Calculated properties

[SCAN+rVV10] Nb₂MoRu (P4/mmm): theoretical energy band gap = 0.0 eV
[GW (G0W0@HSE06)] MgZn₅S₄Se₂ (P3m1): theoretical minimum direct band gap = 3.271 eV
[r²SCAN] CoCu₃Sn₄ (P3̄m1): near-Fermi-level density of states (DOS, window half-width ≈ 0.2 eV) = 0.391 states/eV per atom, Hill shear modulus = 41.42 GPa, Young's modulus (Voigt–Reuss–Hill average) = 109.2 GPa, C11 = 140.6 GPa, C12 = 90.21 GPa, C13 = 70.75 GPa
[MS-B86bl] ordered ScTe₀.₇₅Se₀.₂₅ (Fm3̄m): near-Fermi-level density of states (DOS, window half-width ≈ 0.4 eV) = 0.715 states/eV per atom
[BEEF-vdW] Ti₅RuFe₄ (P4/mmm): average volume per atom = 13 A^3/atom
[EAM (force field)] WPt₅ (P6̄2m): C44 = 25.54 GPa, νH = 0.412, polycrystalline longitudinal elastic wave velocity vl = 3.735 km/s, transverse elastic wave velocity in the polycrystal = 1.442 km/s, Debye characteristic temperature from elastic data = 194.4 K
[r²SCAN] AlInTeS5 (P1) (remark: doubtful): hole effective mass mh* harmonically averaged over directions = 1.601 m₀
[PBEsol+DMFT] NbSnS₂Se₂ (R3m), at a pressure of 3 GPa: maximum dynamically screened moment of a d shell in the paramagnetic state = 0.299 μ_B, largest instantaneous d-shell moment m_inst = 1.709 μ_B, quasiparticle mass enhancement 1/Z = 1.167
[HSE06] ScPt3Ge (P4mm): C33 = 229.2 GPa, C44 = 29.02 GPa, νH = 0.335, polycrystalline longitudinal elastic wave velocity vl = 3.974 km/s, transverse elastic wave velocity in the polycrystal = 1.979 km/s, Debye characteristic temperature from elastic data = 251.9 K
[HSE06] ordered Ga₀.₂₅In₀.₂₅Al₀.₅N (C2/m): shortest Al nearest-neighbour distance = 2.008 Å, maximum first-shell Al–neighbour separation r_max = 2.161 Å
[DD-r2SCANH] Ag₂CaI₄ (C2/m): theoretical minimum direct band gap = 4.033 eV
[HSE06] CuFe2Se4 (C2/m) (remark: doubtful: the cell isn't fully relaxed): E_form = -0.2 eV atom⁻¹